When the (101) face of tetragonal Ca₃Bi₂O₈ in I4₁/a is calculated with r2SCAN meta-GGA, the surface energy γ is 0.8 J m-2.
When BaSrHgGe in F-43m (start: HSE06) is calculated with GW (G₀W₀@HSE06), the calculated bandgap energy is 0.2 eV.
We ran HSEsol on monoclinic BaScHfSbS₆ in Pc and found that its formation energy per atom is -1.6 eV/atom.
When orthorhombic Hf₃RuOs₂ in Cmmm is calculated with r2SCAN meta-GGA, the r2SCAN plasma frequency is 4.00 eV, the ρ(300 K) for 8 nm × 8 nm wire from r2SCAN is 33.4 μΩ cm, the Ziman resistivity ρ_e-ph at T = 77 K (r²SCAN) is 0.69 μΩ cm, the Drude relaxation time at 300 K is 63.4 fs, the temperature coefficient of the phonon-limited resistivity at 300 K in r2SCAN is 0.365 % per K and the ρ_max/ρ_min over crystal directions in r2SCAN is 1.14.